Simulation summary

a free-standing fluorite (Fm-3m) CeO$_{2}$(111) slab with 6 cation layers ((1×2) slab cell, clean, 2 Y-for-Ce substitution and 1 V_O per 102 Å² surface unit cell, dopants at the slab centre) was studied in r2SCAN+rVV10 (remark: not checked against measurements), where its mean effective coordination number of Y equals 6.95, its mean bond length of Y equals 2.311 Å, its mean Bader charge of Y equals 2.23 e, its shortest distance from Y to Y equals 4.08 Å, its shortest distance from Y to O vacancy equals 2.50 Å and its mean change in the bond vectors far from the dopants equals 0.02 Å.

Within r2SCAN+rVV10, a free-standing La$_{2}$O$_{3}$ (0001) thin film of 6 cation layers (hexagonal, P-3m1) (surface-doped with 1 Y for La per 53 Å² cell (outermost cation layer), 2×2, clean, cell for indices 3.9 × 3.9 × 6.1 Å) (remark: not checked against measurements) is found to have a mean effective coordination number of Y of 5.7, a mean bond length of Y of 2.373 Å, a mean Bader charge of Y of 2.21 e and a mean change in the bond vectors far from the dopants of 0.02 Å.